Simulation summary

| Compound | Space group | Method | Electronic permittivity by r2SCAN |
|---|---|---|---|
| RbF·H₂O | #64 | r2SCAN meta-GGA | 2.08 |
| dolomite-type MgSnB₂O₆ | - | r2SCAN meta-GGA | 3.17 |